DFT results

| crystal | symmetry | system | method | remark | result |
|---|---|---|---|---|---|
| Ge$_3$Si$_8$C | Cm, No. 8 | neutral vacancy on the Ge sublattice (V$_{\mathrm{Ge}}$) (next to 1 C), 36-atom cell, chemical potentials of the pure elements | r²SCAN+SOC | doubtful: it includes the strain energy of another functional's geometry | defect formation energy 1.23 eV |
| SrPtZn | P$\bar{6}$m2, No. 187 | - | DFT (r2SCAN) | - | atomic volume 23.6 Å^3/atom |
| Cu$_3$AgCd$_2$Ge$_2$S$_2$Te$_6$ | P1, No. 1 | - | hybrid DFT (HSE06) | - | E$_{form}$ -0.32 eV atom⁻¹ |
| SnPtS$_3$Se | Cm, No. 8 | freestanding sheet, 2 monolayers | HISS+SOC | doubtful | ionisation energy 7.14 eV |
| InGa2AlP4 | P3m1 | (11-20) surface, 7.8 Å film | HISS | doubtful: it includes the strain energy of another functional's geometry | specific surface energy 0.77 J m⁻² |
| Sc2AsSe | R-3m | (11-20) surface, 5.7 Å film | DFT-PBEsol | - | electronic density of states near the Fermi level (within about 0.2 eV) 0.486 states/eV per atom |
| La$_2$Pd$_4$As$_3$Te | P$\bar{4}$m2, No. 115 | - | DFT (r2SCAN) | - | electronic density of states near the Fermi level (within about 0.4 eV) 0.453 states/eV per atom |
| Sc5Te3 | P63/mcm | - | AM05 | - | electronic density of states near the Fermi level (within about 0.4 eV) 0.886 states/eV per atom |